Computed values

Q: What does DD-PBE0 on HSE06 geometries give for a vanadium substitutional on Al in aluminium nitride (charge 0, spin 1, about C3v symmetry, nucleus: Al with 4 N at 1.88 to 1.90 Å, 3.13 Å from the atom with the most spin, mean of 6 alike)?
A: The ²⁷Al nuclear quadrupole coupling constant (NQCC) is 1.75 MHz and the local spin population from Voronoi analysis is 0.005 electrons.